dissociation of adsorbed SiCl₃N(CH₃)₂ into adsorbed N(CH₃)₂ and SiCl₃ on the Si-terminated NiSi₂(111) surface | RPBE//rev-vdW-DF2 (remark: only an estimate, as no saddle converged; further bonds break past the saddle; the reactant is unbound in this method, so this means little) | activation energy (Ea) relative to the adsorbed reactant state: 1.25 eV
4H-SiC in P63mc, Al on C's site, 4H polytype, hexagonal (h) C site, charge -1, no free-carrier scattering, 1e20 defects/cm³, averaged over directions | HSE06 (partly with r2SCAN force constants) + T-matrix and Boltzmann transport (remark: the same calculation in r2SCAN missed its lab check on dopants that give free carriers; from a small supercell, whose images affect the defect strongly) | phonon thermal conductivity at room temperature with the defect's mass mismatch but unchanged force constants: 408 W/(m·K)
c-BN, Sb atom occupying a B lattice site, uncharged | PBEsol (partly with r2SCAN force constants) + T-matrix and Boltzmann transport (remark: the same calculation in r2SCAN missed its lab check; from a small supercell, whose images affect the defect strongly) | κ_lat(300 K) at a defect concentration of 1×10¹⁷ cm⁻³: 860 W/(m·K) | lattice thermal conductivity at room temperature for a defect concentration of 1 × 10¹⁸ cm⁻³: 807 W/(m·K) | lattice thermal conductivity at room temperature for a defect concentration of 1 × 10¹⁹ cm⁻³: 585 W/(m·K) | 300 K lattice thermal conductivity at a defect density of 1E20 cm-3: 223 W/(m·K)
a single Cu adatom at an A step (with a square microfacet), with Sn in every second site of its edge, of Cu(111) | transition-state theory on r2SCAN+rVV10 (remark: this method missed its lab check on barriers; the adatom is metastable, as it's lower once it enters or rearranges the surface; the added element's arrangement is assumed; only a scale, as the barrier is under 3 kT) | terrace site-to-site jump frequency per path at 25 °C: 1.2e+11 s⁻¹ | terrace site-to-site jump frequency per path at 100 °C: 2.2e+11 s⁻¹ | terrace site-to-site jump frequency per path at 250 °C: 4.1e+11 s⁻¹ | terrace site-to-site jump frequency per path at 400 °C: 5.8e+11 s⁻¹
wurtzite GaN in P63mc, Cl migration by the interstitial mechanism, path: the lowest for long-range travel, charge +1 | r2SCAN (remark: a rival form or path lies close; not checked against measurements) | migration barrier at a hydrostatic volumetric strain of -1.5%: 1.048 eV | migration barrier at a hydrostatic volumetric strain of +1.5%: 1.005 eV | migration energy at -2% biaxial strain in the (001) plane: 1.546 eV | Em under [100] uniaxial stress at -1% strain (most favourable orientation): 1.048 eV
O vacancy with added H near the amorphous SiO₂/amorphous InGaZnO₄ interface (model 2), 1.7 Å deep in a-SiO₂, measured from interface 1 | HSE06 (remark: one site in one model; shallow levels aren't counted; the passivant doesn't stay bonded at the defect; includes a wider rearrangement of the stack; its depth differs with its charge) | equilibrium trap charge state with EF at Ev of a-InGaZnO₄: 3 e | stable charge state at the CBM of amorphous InGaZnO₄: -1 e
a-InGaZnO₄ with OH coverage of 6.9 nm⁻², Cl atom (in Cl3HOTa; bonded to Ta) of the adsorbed product of the step O-TaCl4* + H2O → O-TaCl3(OH)* + HCl (earlier: TaCl5 binds at O-H and loses Cl as HCl), coverage 0.86 × 10¹⁴ cm⁻² | r2SCAN+rVV10 (remark: one small patch, and a learned potential made the glass; the surface is metastable, as it has a lower form; the product may have lower forms) | r(Cl-Ta): 2.33 Å | height h above the top non-H atom of the adsorbate-free slab: 1.8 Å
Ge, substitutional Hf dopant, at the measured lattice, charge 0, atom: Ge with 3 Ge at 2.44 Å and 1 Hf at 2.60 Å, 2.6 Å from the defect | PBEsol ΔSCF on r2SCAN geometries (remark: such values missed their lab check; one k-point can split like atoms by about 0.3 eV) | Ge 2p core-electron binding energy shift (ΔCEBE) relative to the pristine lattice: -0.49 eV